First-principles data

We ran LDA on HfVO4 in #26 ([001] axis strained uniaxially by +0.5%) and found that its magnetic moment is 0.14 μ_B/atom. We ran SCAN on BiRuAl2O6 in #146 (at 5 gigapascals) and found that its magnetic moment is 0.10 μ_B/atom. When FeB-type manganese monoboride is calculated with PBE, the magnetic moment is 0.91 μ_B/atom. In the lab, it shows a saturation moment per atom of 0.96 μB (0 K). When Ag2CoV2O7 in #113 is calculated with r2SCAN, the magnetic moment is 0.25 μ_B/atom. We ran PBE on SrFe2Bi2 in #6 and found that its magnetic moment is 0.00 μ_B/atom. When Mn2FeGe in #40 (-4.5% [001] uniaxial strain, lateral dimensions fixed) is calculated with PBE, the magnetic moment is 1.17 μ_B/atom. We ran LDA on Ru3Co2Ni in #123 and found that its magnetic moment is 0.52 μ_B/atom. When a two-dimensional (2D) nanosheet of CrFeBr6 is calculated with rSCAN (remark: not the ground state), the magnetic moment is 1.00 μ_B/atom.